| compound | symmetry | system | functional | remark | result | experimental value |
|---|---|---|---|---|---|---|
| SrScAgSSe2 | Cmcm | neutral Li interstitial, 36-atom cell, from the pure elements | DFT (LDA) | doubtful: it includes the strain energy of another functional's geometry | defect formation energy -0.5 eV | - |
| HfN2Nb | P-6m2, no. 187 | carbon substituting for nitrogen (next to 3 Hf and 3 Nb), 1 out of 24 | PET-MAD-S 1.6 (machine-learned potential) | - | substitution energy 1.5 eV | - |
| Cu2GeTe3 (copper germanium telluride) | Cm, no. 8 | lead substituting for germanium, 1 out of 5 | r2SCAN+SOC | - | N(E) within ~0.4 eV of E_F 0.237 states/eV per atom | - |
| InAs (indium monoarsenide) | P42/mnm, no. 136 | (001) slab, 8.6 Å thick film | DFT (r2SCAN) | - | surface energy σ 0.5 J m⁻² | InAs (F-43m): surface energy = 0.43 J/m² (single crystal, (110) face, indentation) |
| SrN (strontium mononitride) | C2/m, no. 12 | (110) slab, 9.0 Å thick film | MS1 | doubtful: it includes the strain energy of another functional's geometry | surface energy σ 0.8 J m⁻² | - |
| Hg3ZrSe2Cl6 | P21/c | Ga substituting for Hg (site 1 of 2), 1 in 6 | rVV10 | - | net magnetic moment of the simulation cell (spin only) 0.993 Bohr magnetons; maximum site-projected spin moment 0.217 Bohr magnetons | - |
| SbInSeTe2 | R3m | sheet, 2 layers | PET-OMAD-S+D3(BJ) (machine-learned potential) | - | cleavage energy E_cl 0.8 J m⁻² | - |
| Mn5Si3-type Si3Y5 | - | antimony substituting for silicon, 1 out of 12 | DFT (r2SCAN) | - | N(E) within ~0.4 eV of E_F 0.576 states/eV per atom | - |
| AlBa2Ga2In5 | P-4m2, no. 115 | - | TM | doubtful: it includes the strain energy of another functional's geometry | formation energy from the elements -0.4 eV per atom | - |
| CaAg2GeSi | I4mm | neutral Si vacancy, 25-atom cell, from the pure elements | r2SCAN+SOC | - | defect formation energy 1.2 eV | - |
| Si3Sn | P3m1, no. 156 | germanium substituting for tin (site 2 of 2), 1 out of 8 | BLYP | doubtful: it includes the strain energy of another functional's geometry | substitution energy -0.4 eV | - |
| C4Nb3ScY | Cm, no. 8 | - | hybrid DFT (HSE06) | - | N(E) within ~0.4 eV of E_F 0.259 states/eV per atom | - |
| MnN3Sr3 | Cmcm, no. 63 | neutral nitrogen monovacancy (site 2 of 2), pure-element reservoirs, 28-atom supercell | DFT-PBEsol | - | defect formation energy 3.0 eV | - |
| S2SnTe2Zr | P-3m1, no. 164 | neutral tellurium monovacancy, supercell size: 24 atoms | r2SCAN+D3(BJ) | - | N(E) within ~0.4 eV of E_F 0.389 states/eV per atom | - |
| YRuIrB2 | I-4m2 | Ni substituting for Ru, 1 in 5 | SevenNet-l3i5 (machine-learned potential) | - | substitution energy 0.1 eV | - |
| CuIrZr | Cmcm, no. 63 | (100) slab, 6.3 Å thick film | DFT (LDA) | doubtful: it includes the strain energy of another functional's geometry | surface energy σ 2.6 J m⁻² | - |
| Ge8S3SeTe4 | P1, no. 1 | neutral tellurium monovacancy (site 3 of 4), pure-element reservoirs, 32-atom supercell | DFT-PBEsol | - | defect formation energy 1.9 eV | - |
| Au6Pd | P4/mmm, no. 123 | mercury substituting for gold (10-fold site), 1 out of 24 | MGGAC | - | N(E) within ~0.4 eV of E_F 0.267 states/eV per atom | - |
| Bi2Pd6Sn | Cm, no. 8 | germanium substituting for tin, 1 out of 4 | hybrid DFT (HSE06) | - | N(E) within ~0.4 eV of E_F 0.267 states/eV per atom | - |
| Ca3MnNiO6 | R-3c, no. 167 | - | DFT (r2SCAN) | not the ground state | median energy of optical excitations 6.902 eV | - |
| Mg3GaSn4 | Pmmm | neutral H interstitial, 32-atom cell | DFT (LDA) | - | N(E) within ~0.4 eV of E_F 0.412 states/eV per atom | - |
| TaRhZn2 | P4mm | neutral Ta vacancy, 32-atom cell, from the pure elements | r2SCAN+D3(BJ) | - | defect formation energy 2.3 eV | - |
| TiRhPdGa | I-4m2 | - | DFT (r2SCAN) | - | a 3.984 Å; length of lattice vector c 7.245 Å | - |
| Cu2MgSe4Si | Pmn21, no. 31 | - | DD-RSH-CAM | - | calculated widest DOS gap near the Fermi level E_F 2.659 eV; calculated E_gap (HOMO-LUMO) 2.659 eV | - |